First-principles data

compound & system & method & remark & highest-frequency H vibrational mode (harmonic) [cm⁻¹] & Bader charge of H [e] \\
\hline
interstitial H in amorphous In-Si-Zn oxide (In:Si:Zn = 3:1:2) & charge -1, with H bonded to In at 1.83 Å, Zn at 1.85 Å, and 2.48 Å from the nearest O & r2SCAN & a learned potential made the glass; this method's wavenumbers just missed their lab check & 1459 & -0.45 \\
hydrogen interstitial defect in a-In-Si-O, In/Si = 14/1 & -1 charge state, H coordinated by three In (1.96, 1.98, 2.23 Å) and 2.66 Å from the closest O & r2SCAN & a learned potential made the glass; this method's wavenumbers just missed their lab check & 1280 & -0.49 \\
single H substituting for one O in amorphous In–Mg oxide of composition In:Mg = 5:1 & charge +1, H coordinated by 2 In (1.84 Å, 2.09 Å), nearest-neighbour O of H at 2.68 Å & r2SCAN & a learned potential made the glass; this method's wavenumbers just missed their lab check & 1434 & -0.45 \\
an O vacancy holding one H in amorphous Sn-Zn oxide (Sn:Zn = 1:2) & charge +1, with H bonded to Sn at 1.76 Å, Zn at 2.10 Å, and 2.56 Å from the nearest O & r2SCAN & a learned potential made the glass; this method's wavenumbers just missed their lab check & 1710 & -0.42 \\
an O vacancy holding one H in amorphous In-W-Zn oxide (In:W:Zn = 3:1:2) & charge +1, with H bonded to Zn at 1.72 Å, In at 2.16 Å, and 2.74 Å from the nearest O & r2SCAN & a learned potential made the glass; this method's wavenumbers just missed their lab check & 1167 & -0.45 \\
single H substituting for one O in amorphous In–Ta oxide of composition In:Ta = 5:1 & -1 charge state, H–Ta and H–In bond lengths 1.85 and 1.95 Å, shortest H···O distance 2.37 Å & r2SCAN & a learned potential made the glass; this method's wavenumbers just missed their lab check & 1769 & -0.52 \\
single H substituting for one O in amorphous Ga–Sn oxide of composition Ga:Sn = 1:1 & charge +1, H coordinated by 2 Sn (1.93 Å, 2.04 Å), nearest-neighbour O of H at 2.69 Å & r2SCAN & a learned potential made the glass; this method's wavenumbers just missed their lab check & 1190 & -0.45 \\
O vacancy occupied by a single H atom in amorphous In-Ga-Mg-O (In:Ga:Mg = 1:1:1) & -1 charge state, H–Ga and H–Mg bond lengths 1.57 and 1.83 Å, shortest H···O distance 2.38 Å & r2SCAN & a learned potential made the glass; this method's wavenumbers just missed their lab check & 2073 & -0.55 \\
O vacancy occupied by a single H atom in amorphous Al-Sn-Zn-O (Al:Sn:Zn = 1:2:4) & +1 charge state, H–Zn and H–Sn bond lengths 1.78 and 1.93 Å, shortest H···O distance 2.64 Å & r2SCAN & a learned potential made the glass; this method's wavenumbers just missed their lab check & 1262 & -0.48 \\
hydrogen interstitial defect in a-In-W-O, In/W = 14/1 & charge -1, H coordinated by 2 In (1.78 Å, 1.97 Å), nearest-neighbour O of H at 2.28 Å & r2SCAN & a learned potential made the glass; this method's wavenumbers just missed their lab check & 1607 & -0.38 \\